DFT results

compound & symmetry & system & theory & remark & result \\
\hline
In6 La5 Sr1(001) surface & Immm & t_film = 8.3 Å & N12 & - & vacuum work function 2.92 eV \\
Sr2BiI & R-3m & (11-20) surface, 7.3 Å film & DFT (r2SCAN) & - & electron affinity (EA) 2.87 eV \\
Rb2MoO2S2 & C2/c & (001) surface, 12.7 Å film & DFT (LDA) & doubtful: it includes the strain energy of another functional's geometry & surface energy per unit area 0.21 J/m2 \\
HfZr2Co3 & P-3m1 & - & DFT-PBEsol & doubtful & lattice parameter a 4.424 angstrom; cell parameter along the c axis 10.87 angstrom; ρ 9.692 g/cm³; average nearest-neighbour interatomic distance 2.694 angstrom; smallest interatomic separation 2.681 angstrom \\